Relaxed structures from a DFT study of Mn on In's site at the In core of the 90° Shockley partial in InP (F-43m)

They can include metastable forms and reference structures, such as a clean host or a free molecule. Learned potentials proposed many of the starting structures, and made any amorphous part.

The defect in the dipole's cell (In287MnP288, net moment 4 μB), relaxed in r2SCAN:
576
Lattice="20.4103 -20.5032 0.021 22.9027 20.5032 -0.0398 0 0 16.707" pbc="T T T"
P 11.416 -10.675 0.022
P 18.673 -10.674 0.007
In 21.089 -9.827 0.005
P 21.129 -7.265 0.01
P 28.297 -7.268 0.005
In 8.946 -6.383 0.01
In 23.541 -6.408 0.006
In 30.696 -6.426 0.024
P 30.77 -3.866 0.008
P 37.69 -3.913 -0.003
P 8.855 -3.827 0.005
P 23.68 -3.846 0.005
In 3.97 -2.978 0.004
In 18.895 -2.99 -0.001
In 26.089 -2.964 -0.006
P 19.327 -0.452 0.002
P 36.889 2.939 -0.008
P 22.068 2.988 -0.002
P 15.028 3.137 0.017
In 17.4 3.93 0.024
In 24.492 3.861 -0.009
P 24.6 6.417 -0.003
P 31.885 6.352 0.035
P 17.454 6.467 0.019
In 34.309 7.242 -0.007
In 12.66 7.289 0.001
In 19.847 7.3 0.005
In 27.023 7.26 -0.001
P 12.651 9.822 -0.002
P 19.847 9.848 0.007
P 27.051 9.822 -0.007
In 15.046 10.652 0.039
In 22.243 10.703 -0.007
In 29.471 10.675 0.003
P 29.436 13.239 -0.018
P 22.187 13.259 -0.015
In 17.39 14.046 -0.003
In 24.591 14.111 -0.021
In 19.638 17.504 -0.033
In 31.875 3.77 0.103
P 15.005 13.194 0.086
In 33.171 -3.064 0.265
In 14.504 0.647 0.268
P 33.926 -0.61 0.875
In 12.028 0.602 1.576
P 36.004 -0.608 1.762
In 12.666 -6.313 2.038
P 12.75 -3.735 1.95
P 30.029 -0.495 2.002
In 25.363 0.44 1.999
In 40.883 0.451 2.025
P 11.442 3.06 2.049
In 6.769 3.898 2.024
In 9.069 7.295 2.04
In 23.227 17.519 2.043
P 22.892 20.07 2
P 17.643 -17.502 2.085
In 20.056 -16.65 2.08
P 19.924 -14.094 2.088
P 27.094 -14.061 2.063
In 15.031 -13.262 2.095
In 22.332 -13.248 2.081
P 15.03 -10.676 2.088
P 22.288 -10.689 2.088
P 29.45 -10.67 2.084
In 31.857 -9.878 2.1
In 10.212 -9.775 2.113
In 17.457 -9.817 2.095
In 24.69 -9.835 2.084
P 24.716 -7.278 2.09
P 31.842 -7.345 2.097
P 10.226 -7.188 2.097
P 17.499 -7.244 2.099
In 19.93 -6.404 2.098
In 27.113 -6.423 2.089
P 27.214 -3.866 2.081
P 5.228 -3.82 2.1
P 20.07 -3.839 2.102
In 36.513 -3.116 2.101
In 22.503 -2.974 2.087
In 29.611 -3.033 2.091
In 7.65 -2.921 2.122
In 15.263 -2.927 2.076
P 15.896 -0.437 2.138
P 22.912 -0.431 2.07
In 4.817 0.428 2.096
In 18.266 0.435 2.129
P 4.411 2.972 2.059
P 18.518 2.989 2.102
P 25.704 2.986 2.068
In 35.552 3.712 2.082
In 28.166 3.815 2.072
In 20.911 3.86 2.097
In 13.801 3.965 2.079
P 35.514 6.314 2.067
P 21.011 6.416 2.093
P 28.243 6.385 2.081
P 13.85 6.495 2.099
In 30.679 7.231 2.127
In 16.254 7.285 2.107
In 23.413 7.283 2.089
P 16.249 9.826 2.121
P 23.438 9.841 2.084
P 30.703 9.814 2.092
In 18.64 10.679 2.097
In 25.85 10.697 2.081
P 18.586 13.228 2.094
P 25.812 13.259 2.07
In 20.972 14.097 2.075
In 28.227 14.123 2.073
P 20.841 16.651 2.055
In 34.224 -6.518 2.22
P 7.27 -0.377 2.183
P 33.039 2.875 2.239
P 34.162 -3.986 2.387
In 32.352 0.398 2.634
P 12.353 -0.447 3.905
In 28.817 0.421 4.04
In 37.119 0.426 3.987
In 11.628 -2.905 4.103
P 3.55 -0.45 4.129
P 26.423 -0.444 4.138
P 39.608 -0.429 4.054
In 1.145 0.433 4.13
P 14.938 2.977 4.139
P 7.885 3.106 4.133
In 39.302 3.845 4.129
In 10.263 3.966 4.128
P 10.261 6.501 4.131
P 24.436 16.648 4.135
In 19.64 17.535 4.132
P 21.24 -17.519 4.174
In 23.638 -16.663 4.171
P 16.283 -14.094 4.179
P 23.515 -14.109 4.175
In 25.907 -13.254 4.171
In 18.705 -13.242 4.176
P 11.42 -10.688 4.191
P 18.673 -10.678 4.18
P 25.856 -10.703 4.178
In 28.248 -9.865 4.175
In 13.831 -9.773 4.176
In 21.091 -9.833 4.179
P 21.127 -7.271 4.182
P 28.243 -7.326 4.179
P 13.853 -7.187 4.162
In 30.654 -6.578 4.189
In 16.299 -6.363 4.193
In 23.538 -6.414 4.178
In 9.025 -6.252 4.186
P 30.633 -4.06 4.163
P 23.666 -3.854 4.175
P 37.703 -3.89 4.201
P 16.413 -3.795 4.209
P 9.06 -3.645 4.183
In 3.936 -2.994 4.172
In 18.881 -2.965 4.193
In 26.075 -2.991 4.168
In 14.732 0.407 4.233
In 21.767 0.436 4.194
P 29.356 2.941 4.182
P 22.087 2.984 4.179
P 36.867 2.973 4.151
In 17.322 3.844 4.179
In 24.508 3.853 4.162
P 31.88 6.346 4.236
P 17.414 6.399 4.19
P 24.617 6.416 4.169
In 34.312 7.227 4.161
In 12.657 7.308 4.182
In 19.81 7.259 4.179
In 27.038 7.275 4.166
P 12.643 9.842 4.182
P 19.828 9.813 4.18
P 27.078 9.845 4.163
In 15.051 10.632 4.215
In 22.224 10.682 4.172
In 29.501 10.723 4.171
P 22.172 13.238 4.163
P 29.505 13.306 4.154
In 17.391 14.061 4.187
In 24.573 14.093 4.154
P 19.33 -0.431 4.263
In 8.381 0.588 4.319
In 31.858 3.763 4.321
P 15.024 13.167 4.261
In 32.924 -3.108 4.465
P 32.24 -0.63 5.108
In 10.845 0.604 5.633
P 30.161 -0.633 5.952
P 36.137 -0.486 6.136
In 40.837 0.437 6.149
P 5.194 -3.857 6.25
In 29.573 -3.125 6.239
In 7.602 -2.938 6.237
P 6.989 -0.448 6.221
P 4.389 2.977 6.247
P 11.437 3.046 6.176
In 28.133 3.847 6.245
In 6.759 3.883 6.248
In 13.819 3.872 6.224
P 13.84 6.424 6.248
In 9.064 7.293 6.229
P 25.796 13.235 6.239
In 20.966 14.098 6.247
In 28.21 14.093 6.233
P 20.83 16.655 6.224
In 23.216 17.522 6.218
P 22.868 20.074 6.179
P 17.616 -17.511 6.263
In 20.034 -16.659 6.265
P 19.911 -14.1 6.269
P 27.09 -14.072 6.274
In 22.321 -13.255 6.269
In 15.074 -13.217 6.272
P 22.279 -10.696 6.271
P 29.449 -10.669 6.267
P 15.046 -10.644 6.269
In 31.851 -9.859 6.291
In 10.215 -9.781 6.276
In 17.474 -9.808 6.271
In 24.681 -9.845 6.271
P 24.702 -7.289 6.272
P 31.841 -7.324 6.299
P 10.225 -7.194 6.269
P 17.512 -7.243 6.274
In 27.103 -6.454 6.273
In 19.941 -6.405 6.273
In 12.659 -6.308 6.273
P 27.178 -3.901 6.266
P 20.079 -3.846 6.276
P 12.724 -3.723 6.288
In 22.51 -2.984 6.27
In 36.501 -3.029 6.271
In 15.22 -2.911 6.318
P 22.923 -0.443 6.28
In 4.626 0.419 6.256
In 18.086 0.438 6.338
In 25.337 0.453 6.257
P 18.483 2.977 6.272
P 25.687 2.996 6.261
In 20.892 3.842 6.26
In 35.645 3.838 6.276
P 20.999 6.401 6.265
P 28.233 6.408 6.261
P 35.562 6.401 6.252
In 16.233 7.259 6.276
In 23.405 7.265 6.255
In 30.667 7.255 6.301
P 16.241 9.804 6.3
P 23.431 9.824 6.256
P 30.699 9.83 6.265
In 18.633 10.658 6.267
In 25.843 10.676 6.25
P 18.587 13.207 6.265
In 34.233 -6.51 6.362
P 33.224 2.938 6.415
P 34.184 -3.972 6.467
P 15.618 -0.372 6.48
In 33.829 0.451 6.808
P 10.574 -0.422 7.991
In 29.112 0.428 8.185
In 37.36 0.398 8.186
P 37.688 -3.916 8.349
P 8.847 -3.831 8.336
In 3.943 -2.995 8.338
In 26.089 -2.965 8.349
In 11.252 -2.888 8.265
P 26.617 -0.438 8.271
P 39.759 -0.445 8.283
In 1.119 0.427 8.341
In 8.177 0.376 8.29
P 36.887 2.937 8.347
P 7.95 2.954 8.298
P 29.392 2.97 8.31
P 14.991 3.089 8.336
In 10.288 3.911 8.26
In 24.489 3.858 8.347
In 39.299 3.852 8.326
P 24.598 6.413 8.35
P 10.258 6.452 8.305
In 34.31 7.242 8.343
In 12.653 7.276 8.323
P 12.647 9.811 8.34
P 27.049 9.817 8.345
In 22.232 10.69 8.343
P 22.173 13.246 8.336
P 29.433 13.233 8.329
In 17.387 14.043 8.348
In 24.576 14.096 8.325
P 24.44 16.652 8.305
In 19.635 17.502 8.32
P 21.24 -17.52 8.357
In 23.64 -16.664 8.363
P 16.285 -14.089 8.363
P 23.524 -14.106 8.36
In 18.705 -13.239 8.361
In 25.916 -13.234 8.367
P 11.417 -10.676 8.37
P 18.673 -10.675 8.362
P 25.88 -10.68 8.362
In 13.832 -9.781 8.366
In 21.089 -9.828 8.361
In 28.277 -9.828 8.361
P 21.129 -7.266 8.364
P 28.297 -7.274 8.363
P 13.865 -7.199 8.362
In 8.944 -6.386 8.355
In 16.311 -6.384 8.369
In 23.541 -6.408 8.361
In 30.695 -6.428 8.377
P 30.769 -3.868 8.36
P 16.439 -3.821 8.386
P 23.681 -3.846 8.359
In 18.898 -2.992 8.375
P 3.54 -0.453 8.38
P 19.321 -0.453 8.378
In 21.74 0.437 8.351
P 22.065 2.984 8.354
In 17.371 3.899 8.357
P 17.436 6.44 8.364
P 31.886 6.352 8.386
In 19.83 7.283 8.353
In 27.022 7.256 8.352
P 19.835 9.832 8.358
In 15.041 10.646 8.384
In 29.47 10.67 8.355
P 15.002 13.189 8.436
In 31.877 3.769 8.455
In 33.17 -3.064 8.617
In 14.453 0.598 8.607
P 33.927 -0.611 9.226
In 11.934 0.603 9.887
P 36.004 -0.61 10.119
P 17.637 -17.505 10.444
In 20.048 -16.651 10.446
P 19.921 -14.095 10.446
P 27.113 -14.12 10.438
In 22.327 -13.248 10.446
P 22.288 -10.69 10.446
P 29.454 -10.697 10.442
In 31.856 -9.888 10.446
In 24.689 -9.834 10.448
P 31.841 -7.354 10.447
P 24.717 -7.278 10.446
P 10.219 -7.194 10.444
In 27.116 -6.425 10.445
In 12.636 -6.244 10.416
P 5.178 -3.855 10.435
P 27.217 -3.868 10.434
P 12.662 -3.632 10.366
In 7.594 -2.99 10.439
In 22.511 -2.976 10.444
In 29.614 -3.034 10.444
P 30.032 -0.496 10.355
P 22.92 -0.434 10.429
In 4.768 0.418 10.445
In 25.37 0.439 10.354
In 40.867 0.447 10.398
P 4.439 2.968 10.421
P 25.704 2.985 10.422
P 11.448 3.09 10.351
In 35.551 3.711 10.436
In 6.832 3.826 10.405
In 28.166 3.813 10.425
In 20.898 3.855 10.445
In 13.789 4.006 10.354
P 35.511 6.314 10.421
P 21 6.41 10.444
P 28.242 6.382 10.434
P 13.846 6.524 10.436
In 9.081 7.263 10.405
In 16.255 7.295 10.445
In 23.404 7.273 10.439
P 23.427 9.831 10.435
P 30.702 9.809 10.444
In 18.64 10.68 10.447
In 25.838 10.681 10.43
P 18.583 13.228 10.446
P 25.79 13.24 10.418
In 20.97 14.094 10.427
In 28.205 14.091 10.416
P 20.838 16.648 10.409
In 23.224 17.513 10.397
P 22.87 20.062 10.396
In 15.029 -13.265 10.452
P 15.031 -10.68 10.451
In 10.213 -9.781 10.46
In 17.459 -9.824 10.452
P 17.506 -7.254 10.461
In 19.935 -6.411 10.456
P 20.081 -3.847 10.465
In 36.513 -3.118 10.455
In 15.21 -2.954 10.466
P 7.206 -0.448 10.475
P 15.828 -0.441 10.519
In 18.247 0.435 10.491
P 18.493 2.989 10.454
In 30.679 7.227 10.478
P 16.247 9.833 10.469
In 34.222 -6.522 10.571
P 33.039 2.875 10.592
P 34.162 -3.989 10.738
In 32.356 0.397 10.987
P 11.126 -0.273 12.258
In 37.115 0.424 12.344
P 39.6 -0.432 12.424
In 28.823 0.421 12.394
P 21.257 -17.52 12.529
In 23.659 -16.669 12.527
P 16.281 -14.1 12.533
P 23.523 -14.115 12.531
In 25.921 -13.271 12.525
In 18.701 -13.247 12.532
P 11.416 -10.686 12.545
P 18.675 -10.685 12.535
P 25.862 -10.718 12.531
In 28.254 -9.875 12.529
In 13.823 -9.763 12.526
In 21.09 -9.836 12.533
P 21.134 -7.276 12.536
P 28.246 -7.335 12.533
P 13.842 -7.169 12.508
In 30.657 -6.584 12.541
In 8.971 -6.35 12.536
In 16.297 -6.374 12.547
In 23.541 -6.412 12.532
P 30.635 -4.064 12.516
P 23.675 -3.855 12.529
P 8.913 -3.779 12.523
In 3.938 -3.006 12.527
In 18.883 -2.973 12.547
In 26.083 -2.99 12.521
In 11.336 -2.826 12.455
P 3.581 -0.459 12.514
P 26.431 -0.444 12.491
In 1.168 0.432 12.504
In 8.557 0.441 12.457
In 21.767 0.435 12.544
P 29.357 2.941 12.536
P 8.026 2.97 12.491
P 22.076 2.983 12.528
P 36.863 2.971 12.507
P 14.918 3.159 12.5
In 24.502 3.847 12.513
In 39.297 3.84 12.486
In 10.371 3.914 12.5
In 17.36 3.907 12.533
P 17.421 6.447 12.542
P 24.607 6.408 12.521
P 10.281 6.455 12.498
In 34.311 7.227 12.514
In 12.658 7.314 12.533
In 19.825 7.278 12.532
In 27.029 7.259 12.519
P 12.643 9.847 12.533
P 19.832 9.827 12.533
P 27.059 9.825 12.516
In 22.229 10.687 12.525
In 29.479 10.686 12.525
P 22.173 13.242 12.516
P 29.456 13.257 12.505
In 17.391 14.061 12.541
In 24.575 14.092 12.508
P 24.437 16.646 12.49
In 19.643 17.533 12.489
P 37.704 -3.891 12.555
P 16.411 -3.804 12.564
P 19.322 -0.435 12.613
In 14.977 0.667 12.589
P 31.879 6.345 12.59
In 15.053 10.634 12.567
P 15.024 13.168 12.614
In 31.859 3.763 12.675
In 32.926 -3.111 12.818
P 32.242 -0.632 13.462
P 30.163 -0.634 14.307
P 36.133 -0.488 14.491
P 7.247 -0.422 14.52
In 40.849 0.438 14.508
Mn 11.53 0.606 14.486
P 22.884 20.075 14.543
P 17.621 -17.512 14.615
In 20.04 -16.662 14.615
P 19.912 -14.103 14.622
P 27.119 -14.116 14.608
In 22.321 -13.256 14.618
In 15.071 -13.221 14.621
P 22.28 -10.697 14.623
P 29.456 -10.683 14.62
P 15.047 -10.649 14.608
In 31.854 -9.862 14.649
In 10.214 -9.787 14.636
In 17.474 -9.815 14.621
In 24.681 -9.841 14.614
P 17.518 -7.252 14.62
P 24.703 -7.286 14.622
P 10.216 -7.201 14.626
In 27.105 -6.453 14.623
In 19.945 -6.41 14.622
In 12.635 -6.265 14.598
P 20.089 -3.852 14.621
P 27.181 -3.901 14.62
P 5.194 -3.848 14.616
P 12.647 -3.662 14.566
In 29.576 -3.125 14.591
In 7.607 -2.967 14.609
In 22.517 -2.985 14.62
In 36.502 -3.031 14.626
In 15.166 -2.924 14.635
P 22.929 -0.444 14.624
In 4.806 0.419 14.558
In 25.342 0.453 14.606
P 4.447 2.967 14.584
P 11.493 3.008 14.589
P 18.477 2.994 14.625
P 25.686 2.997 14.611
In 6.834 3.828 14.578
In 20.896 3.847 14.614
In 28.132 3.846 14.599
In 35.642 3.839 14.631
P 21.001 6.407 14.619
P 28.231 6.406 14.615
P 35.559 6.402 14.606
P 13.85 6.486 14.616
In 9.084 7.277 14.585
In 16.252 7.287 14.644
In 23.408 7.268 14.61
P 23.432 9.828 14.611
P 30.696 9.826 14.621
In 18.643 10.672 14.624
In 25.844 10.679 14.606
P 18.594 13.219 14.62
P 25.798 13.241 14.596
In 20.974 14.105 14.603
In 28.212 14.095 14.594
P 20.841 16.661 14.581
In 23.229 17.525 14.578
P 31.842 -7.327 14.654
In 34.234 -6.512 14.717
In 18.093 0.453 14.685
In 13.822 3.954 14.664
In 30.666 7.252 14.657
P 16.249 9.827 14.657
P 34.184 -3.974 14.821
P 15.556 -0.359 14.797
P 33.221 2.938 14.771
In 33.828 0.451 15.163
P 10.646 -0.448 16.46
In 29.11 0.428 16.538
In 37.36 0.4 16.535
P 26.615 -0.437 16.624
P 39.757 -0.445 16.632
P 21.257 -17.522 16.697
In 23.656 -16.67 16.69
P 16.284 -14.087 16.713
P 23.53 -14.11 16.699
In 18.705 -13.238 16.712
In 25.918 -13.229 16.679
P 25.881 -10.676 16.698
In 13.833 -9.787 16.699
In 28.277 -9.82 16.703
P 13.868 -7.208 16.664
In 16.31 -6.382 16.703
P 16.436 -3.818 16.686
In 11.272 -2.922 16.65
P 3.653 -0.426 16.682
In 1.198 0.429 16.668
In 8.27 0.424 16.697
In 21.745 0.441 16.688
P 7.978 2.985 16.68
P 29.391 2.97 16.665
In 10.333 3.915 16.655
In 39.301 3.853 16.676
P 10.27 6.457 16.673
P 24.463 16.668 16.667
